When the (001) surface of ThAuAs (space group Pnma) is calculated with r²SCAN+rVV10, the surface energy is 1.00 J m-2.
We ran DFT (r2SCAN) on the (100) surface of HgAl8As9 (space group I-4m2) and found that its surface energy is 0.75 J m-2.
We ran r²SCAN+rVV10 on LiAlPH(01-11) (space group P3m1, No. 156) (remark: may be polar) and found that its surface energy is 0.82 J m-2.
When CsNb2S4(0001) (space group P-6m2, No. 187) (another cut) is calculated with DFT (r2SCAN), the surface energy is 0.62 J m-2.
When the (11-21) surface of CaMgNi (space group P-62m) (no spin) is calculated with DFT (r2SCAN), the surface energy is 0.87 J m-2.
We ran r²SCAN+rVV10 on BaInGeH(01-12) (space group P3m1, No. 156) (remark: may be polar) and found that its surface energy is 0.94 J m-2.
When MoGa4(211) (space group Im-3m, No. 229) is calculated with DFT (r2SCAN), the surface energy is 1.52 J m-2.
When RbTa3SnSb4(0001) (space group P6/mmm, No. 191) is calculated with r²SCAN+rVV10, the surface energy is 0.22 J m-2.
When SrRu2Ge2(001) (space group I4/mmm, No. 139) (another cut) is calculated with DFT-PBE, the surface energy is 0.99 J m-2.
We ran r²SCAN+rVV10 on RaAc2Pd2Pt(010) (space group Cmcm, No. 63) and found that its surface energy is 0.33 J m-2.
We ran DFT-PBE on Y2Ru(100) (space group I4/mcm, No. 140) and found that its surface energy is 0.89 J m-2.
When LuYPd2(110) (space group Fm-3m, No. 225) is calculated with DFT (r2SCAN), the surface energy is 1.14 J m-2.
When MgAu4(301) (space group I4/m, No. 87) is calculated with DFT (r2SCAN), the surface energy is 1.03 J m-2.
When CsPaO3(110) (space group Cmmm, No. 65) (another cut) is calculated with r²SCAN+rVV10, the surface energy is 0.81 J m-2.
When RaSeS(201) (space group C2/m, No. 12) is calculated with r²SCAN+rVV10 (remark: perhaps lowered by a distortion), the surface energy is 0.40 J m-2.
We ran DFT (r2SCAN) on K7LiSc8Cl16F16(021) (space group Fmm2, No. 42) and found that its surface energy is 0.38 J m-2.
When LaCu2Ge2(103) (space group I4/mmm, No. 139) is calculated with r²SCAN+rVV10, the surface energy is 1.23 J m-2.
When the (20-21) surface of AlB2-type ZrB2 (space group P6/mmm) is calculated with r²SCAN+rVV10, the surface energy is 3.81 J m-2.
We ran r²SCAN+rVV10 on AuIn(111) (space group Cmcm, No. 63) and found that its surface energy is 0.82 J m-2.
When BaCeN2(0001) (space group P6_3/mmc, No. 194) is calculated with r²SCAN+rVV10, the surface energy is 1.02 J m-2.
When the (10-10) surface of TiVN2 (space group P63/mmc) is calculated with DFT (r2SCAN), the surface energy is 1.67 J m-2.
When Be4P6N12S(321) (space group I-43m, No. 217) is calculated with DFT (r2SCAN) (remark: may be polar), the surface energy is 2.11 J m-2.
When PaOS(001) (space group P4/nmm, No. 129) is calculated with DFT-PBE, the surface energy is 0.39 J m-2.
When CsCl-type YCd(111) is calculated with DFT-PBE, the surface energy is 1.08 J m-2.
We ran DFT (r2SCAN) on Ti2Fe3OsSi2(01-18) (space group R3m, No. 160) (no spin) (remark: may be polar) and found that its surface energy is 2.91 J m-2.
We ran DFT (r2SCAN) on the (01-11) surface of Th2N2S (space group P-3m1) and found that its surface energy is 0.89 J m-2.
We ran DFT-PBE on LaRuPO(102) (space group P4/nmm, No. 129) and found that its surface energy is 1.12 J m-2.
We ran r²SCAN+rVV10 on NiAs-type PdSb(10-11) and found that its surface energy is 0.97 J m-2.
When ordered Hf0.5Zr0.5O(0001) (space group P-6, No. 174) is calculated with DFT (r2SCAN), the surface energy is 2.23 J m-2.
We ran DFT (r2SCAN) on RhIn2(001) (space group Fddd, No. 70) and found that its surface energy is 0.93 J m-2.
We ran DFT (r2SCAN) on Ir2CuAl(210) (space group Fm-3m, No. 225) and found that its surface energy is 2.52 J m-2.
When TcPt3B(01-11) (space group P3m1, No. 156) is calculated with DFT (r2SCAN), the surface energy is 1.45 J m-2.